Calculated properties

[r²SCAN] Ca4Al6WO16 in I-4, #82: electron density-of-states effective mass = 0.55 m_0, CB effective density of states at 300 K = 1e+19 per cm³, splitting between the lowest and second-lowest conduction bands = 0.26 eV, hole effective mass mp* = 8.5 m_0, valence-band density-of-states effective mass = 8.5 m_0, effective valence band density of states (300 K) = 6.3e+20 per cm³
[r²SCAN+rVV10] C23H22O5 in P1, #1: electron density-of-states effective mass = 8.6 m_0, CB effective density of states at 300 K = 6.3e+20 per cm³, splitting between the lowest and second-lowest conduction bands = 0.60 eV, hole effective mass mp* = 7.4 m_0, valence-band density-of-states effective mass = 6.8 m_0, effective valence band density of states (300 K) = 4.4e+20 per cm³
[r²SCAN] yttrium fluoroselenide (YSeF) in R-3m, #166: electron density-of-states effective mass = 1.4 m_0, CB effective density of states at 300 K = 4.4e+19 per cm³, splitting between the lowest and second-lowest conduction bands = 1.55 eV, hole effective mass mp* = 0.72 m_0, valence-band density-of-states effective mass = 1.3 m_0, effective valence band density of states (300 K) = 3.6e+19 per cm³
[r²SCAN] RbPdRu2O8 in C2/m, #12: electron density-of-states effective mass = 3.4 m_0, CB effective density of states at 300 K = 1.6e+20 per cm³, energy separation to the next conduction band of the same spin = 0.22 eV, hole effective mass mp* = 1.9 m_0, valence-band density-of-states effective mass = 5.8 m_0, effective valence band density of states (300 K) = 3.5e+20 per cm³
[r²SCAN] YZnAsS in R-3m, #166: electron density-of-states effective mass = 0.41 m_0, CB effective density of states at 300 K = 6.6e+18 per cm³, splitting between the lowest and second-lowest conduction bands = 1.07 eV, hole effective mass mp* = 0.49 m_0, valence-band density-of-states effective mass = 0.47 m_0, effective valence band density of states (300 K) = 8.2e+18 per cm³
[r²SCAN+rVV10] CsPb2PuBr8 in P2/m, #10: electron density-of-states effective mass = 8.3 m_0, CB effective density of states at 300 K = 6e+20 per cm³, energy separation to the next conduction band of the same spin = 0.00 eV, energy separation to the opposite-spin conduction band minimum = 1.05 eV, valence-band density-of-states effective mass = 11 m_0, effective valence band density of states (300 K) = 9.4e+20 per cm³
[r²SCAN+U] CaV4O9 in P4/n, #85: electron density-of-states effective mass = 14 m_0, CB effective density of states at 300 K = 1.4e+21 per cm³, energy separation to the next conduction band of the same spin = 0.00 eV, hole effective mass mp* = 17 m_0, valence-band density-of-states effective mass = 20 m_0, effective valence band density of states (300 K) = 2.3e+21 per cm³
[r²SCAN+U] SrInMoF6 in P-31c, #163: electron density-of-states effective mass = 0.59 m_0, CB effective density of states at 300 K = 1.1e+19 per cm³, energy separation to the next conduction band of the same spin = 0.70 eV, energy separation to the opposite-spin conduction band minimum = 0.05 eV, hole effective mass mp* = 1.9 m_0, valence-band density-of-states effective mass = 1.9 m_0
[r²SCAN] Ti3W2O12 in Pbcn: electron density-of-states effective mass = 2.4 m_0, CB effective density of states at 300 K = 9.1e+19 per cm³, splitting between the lowest and second-lowest conduction bands = 0.00 eV, hole effective mass mp* = 4.1 m_0, valence-band density-of-states effective mass = 5.1 m_0, effective valence band density of states (300 K) = 2.9e+20 per cm³
[r²SCAN+rVV10] Nb(O2)F5 in Imm2, #44: electron density-of-states effective mass = 12 m_0, CB effective density of states at 300 K = 1e+21 per cm³, energy separation to the next conduction band of the same spin = 0.00 eV, valence-band density-of-states effective mass = 49 m_0, effective valence band density of states (300 K) = 8.6e+21 per cm³, separation of the two highest valence bands in the VBM spin channel = 0.01 eV
[r²SCAN] LiGaCl3 in Pnma, #62: electron density-of-states effective mass = 3.4 m_0, CB effective density of states at 300 K = 1.6e+20 per cm³, splitting between the lowest and second-lowest conduction bands = 0.00 eV, hole effective mass mp* = 3.5 m_0, valence-band density-of-states effective mass = 3.8 m_0, effective valence band density of states (300 K) = 1.9e+20 per cm³
[r²SCAN+U] Li6Co2O7 in P-1, #2: electron density-of-states effective mass = 6.4 m_0, CB effective density of states at 300 K = 4e+20 per cm³, energy separation to the next conduction band of the same spin = 0.44 eV, hole effective mass mp* = 3.7 m_0, valence-band density-of-states effective mass = 6.3 m_0, effective valence band density of states (300 K) = 3.9e+20 per cm³
[r²SCAN+U] monoclinic Sr2MnMoO6: electron density-of-states effective mass = 4.9 m_0, CB effective density of states at 300 K = 2.7e+20 per cm³, energy separation to the next conduction band of the same spin = 0.00 eV, hole effective mass mp* = 3.7 m_0, valence-band density-of-states effective mass = 4.8 m_0, effective valence band density of states (300 K) = 2.7e+20 per cm³
[r²SCAN+U] FeV2O6 in P42nm: electron density-of-states effective mass = 5.9 m_0, CB effective density of states at 300 K = 3.6e+20 per cm³, energy separation to the next conduction band of the same spin = 0.00 eV, hole effective mass mp* = 9.7 m_0, valence-band density-of-states effective mass = 18 m_0, effective valence band density of states (300 K) = 1.9e+21 per cm³
[r²SCAN] Cs2TlZrOF5 in I4mm: electron density-of-states effective mass = 3.4 m_0, CB effective density of states at 300 K = 1.5e+20 per cm³, splitting between the lowest and second-lowest conduction bands = 0.15 eV, hole effective mass mp* = 1.1 m_0, valence-band density-of-states effective mass = 5.3 m_0, effective valence band density of states (300 K) = 3.1e+20 per cm³
[r²SCAN] double perovskite Sr2NdSbO6: electron density-of-states effective mass = 0.62 m_0, CB effective density of states at 300 K = 1.2e+19 per cm³, splitting between the lowest and second-lowest conduction bands = 0.06 eV, hole effective mass mp* = 4.9 m_0, valence-band density-of-states effective mass = 9.3 m_0, effective valence band density of states (300 K) = 7.1e+20 per cm³
[r²SCAN+U] CaVSi4O11 in Pna21: electron density-of-states effective mass = 26 m_0, CB effective density of states at 300 K = 3.4e+21 per cm³, energy separation to the next conduction band of the same spin = 0.00 eV, valence-band density-of-states effective mass = 25 m_0, effective valence band density of states (300 K) = 3.1e+21 per cm³, separation of the two highest valence bands in the VBM spin channel = 0.00 eV
[r²SCAN] SrAg(HF2)F4 in P-1, #2: electron density-of-states effective mass = 15 m_0, CB effective density of states at 300 K = 1.5e+21 per cm³, splitting between the lowest and second-lowest conduction bands = 4.86 eV, hole effective mass mp* = 8.4 m_0, valence-band density-of-states effective mass = 15 m_0, effective valence band density of states (300 K) = 1.4e+21 per cm³
[r²SCAN+rVV10] BaAgP in P-6m2, #187: electron density-of-states effective mass = 5.9 m_0, CB effective density of states at 300 K = 3.6e+20 per cm³, splitting between the lowest and second-lowest conduction bands = 0.47 eV, hole effective mass mp* = 0.25 m_0, valence-band density-of-states effective mass = 0.51 m_0, effective valence band density of states (300 K) = 9.1e+18 per cm³
[r²SCAN] KNa4CuO2S in P4/mmm, #123: electron density-of-states effective mass = 0.83 m_0, CB effective density of states at 300 K = 1.9e+19 per cm³, splitting between the lowest and second-lowest conduction bands = 2.00 eV, hole effective mass mp* = 11 m_0, valence-band density-of-states effective mass = 13 m_0, effective valence band density of states (300 K) = 1.2e+21 per cm³
[r²SCAN+U] Cr2V4O13 in P2_1/c, #14: electron density-of-states effective mass = 9.7 m_0, CB effective density of states at 300 K = 7.5e+20 per cm³, energy separation to the next conduction band of the same spin = 0.00 eV, hole effective mass mp* = 9.9 m_0, valence-band density-of-states effective mass = 8.9 m_0, effective valence band density of states (300 K) = 6.7e+20 per cm³
[r²SCAN] K3YTa2O8 in P-3m1: electron density-of-states effective mass = 0.54 m_0, CB effective density of states at 300 K = 1e+19 per cm³, splitting between the lowest and second-lowest conduction bands = 0.22 eV, hole effective mass mp* = 4.4 m_0, valence-band density-of-states effective mass = 9.4 m_0, effective valence band density of states (300 K) = 7.2e+20 per cm³
[r²SCAN+U+rVV10] KNpVCl6 in P-31c, #163: electron density-of-states effective mass = 20 m_0, CB effective density of states at 300 K = 2.3e+21 per cm³, energy separation to the next conduction band of the same spin = 0.00 eV, valence-band density-of-states effective mass = 21 m_0, effective valence band density of states (300 K) = 2.3e+21 per cm³, separation of the two highest valence bands in the VBM spin channel = 0.00 eV
[r²SCAN] Na3LiPu3S8 in R-3m, #166: electron density-of-states effective mass = 18 m_0, CB effective density of states at 300 K = 1.8e+21 per cm³, energy separation to the next conduction band of the same spin = 0.00 eV, hole effective mass mp* = 2.8 m_0, valence-band density-of-states effective mass = 2.7 m_0, effective valence band density of states (300 K) = 1.1e+20 per cm³